First-principles data

compound & space group & system & theory & result \\
\hline
Hf$_{2}$ZrSe$_{6}$ & P$\bar{3}$m1, #164 & P atom occupying a Se lattice site ($\mathrm{P_{Se}}$) (site 1 of 3), on 1 of 24 sublattice sites & PBE+D3(BJ) & lattice constant a 3.723 angstrom; c lattice constant 17.97 angstrom; average distance from the impurity site to the 3 nearest atoms 2.549 angstrom; ΔV/V (per-atom volumes) -1.545 % \\
NaPdPb & Fmmm, #69 & - & DFT-PBEsol & lattice constant a 5.666 angstrom; b 9.029 angstrom; c lattice constant 10.27 angstrom; mass density 8.511 g/cm³; ⟨d$_{NN}$⟩ 2.881 angstrom; average distance from Pd to its 10 nearest neighbors 2.899 angstrom \\
La$_{3}$YO$_{6}$ & P3m1, #156 & F atom occupying an O lattice site ($\mathrm{F_{O}}$) (site 4 of 6), on 1 of 18 sublattice sites & DFT-PBEsol & lattice constant a 3.850 angstrom; c lattice constant 11.99 angstrom; average distance from the impurity site to the 4 nearest atoms 2.459 angstrom; ΔV/V (per-atom volumes) 0.394 % \\
Ti2CN & P4/mmm & - & DFT-PBEsol & lattice constant a 3.004 angstrom; c lattice constant 4.246 angstrom \\